Crystal  Case  Theory  Charge on the Rh atom from Hirshfeld population analysis (HPA) [e]  Hirshfeld ρs(Rh)
gaseous RhCp(vtms)⁻  doublet, rearranged, anion of: (cyclopentadienyl)(vinyltrimethylsilane)rhodium  ωB97X-D3(BJ)  0.20  0.81